Compound & System & Theory & Remark & Transition-state energy relative to the initial state, excluding zero-point energy [eV] \\
\hline
S diffusion from below toward the Si-terminated (111) facet of C54 TiSi$_{2}$ & axes a < b < c, 1.5 S atoms/nm², from its most stable site 2.15 to 4.3 Å deep to that up to 2.15 Å deep & RPBE on rescaled rev-vdW-DF2 geometries & not checked against measurements; the clean surface is partly reconstructed; metastable, as a structure with a displaced host atom lies over 1 eV lower; the saddle leads to a state with a displaced host atom; not the effective barrier, as the route passes a lower minimum that would trap the atom & 0.08 \\
diffusion of subsurface P toward the Si-terminated CoSi$_{2}$(111) surface & 2.0 P nm⁻², initial state: lowest-energy site 2.58–5.16 Å deep, final state: lowest-energy site ≤ 2.58 Å deep & r2SCAN+rVV10 on rescaled rev-vdW-DF2 geometries & not checked against measurements; the thin clean slab is slightly more stable with its upper planes slid; metastable, as a structure with a displaced host atom lies over 1 eV lower; a whole plane shifted sideways, so it may depend on the slab's size; the saddle leads to a state with a displaced host atom; not the effective barrier, as the route passes a lower minimum that would trap the atom & 0.62 \\
outward N diffusion at Ti$_{5}$Si$_{3}$(0001) (Si/Ti termination) & initial state: most stable site 2.15–4.3 Å deep, final state: most stable subsurface site down to 2.15 Å, moving atom: the most weakly adsorbed of 5 N per cell (10.4 nm⁻²), others remain adsorbed & rev-vdW-DF2 & not checked against measurements; metastable, as a structure with one of the layer's atoms under the surface lies lower; not the effective barrier, as the route passes a lower minimum that would trap the atom & 2.03 \\
outward diffusion of P at the Si/Ti-terminated TiSi(210) surface & axes b < c < a, 1.0 P atoms/nm², from its most stable site up to 2.15 Å deep to that on the surface & r2SCAN+rVV10 on rescaled rev-vdW-DF2 geometries & not checked against measurements; metastable, as a structure with a displaced host atom lies over 1 eV lower; a lower route may have been missed; the saddle leads to a state with a displaced host atom; not the effective barrier, as the route passes a lower minimum that would trap the atom & 0.21 \\
N diffusion into the Al-terminated RuAl(100) surface & weakest-bound of 7 N adatoms per supercell (9.8 atoms/nm²), from its preferred subsurface site in the top 2.15 Å to its preferred site 2.15 to 4.3 Å below the surface, others still adsorbed & RPBE on rescaled rev-vdW-DF2 geometries & not checked against measurements; the saddle leads to a state with another adatom moved; not the effective barrier, as the route passes a lower minimum that would trap the atom & 1.62 \\
outward diffusion of O at the Si-terminated tetragonal WSi2(112) surface & the most weakly bound atom of an adsorbed layer of 4.8 O atoms/nm² (4 per cell), with the others left on the surface, from its most stable site up to 2.15 Å deep to that on the surface & BEEF-vdW on rescaled rev-vdW-DF2 geometries & not checked against measurements; a lower route may have been missed; the saddle leads to a state with another adatom moved; not the effective barrier, as the route passes a lower minimum that would trap the atom & 0.28 \\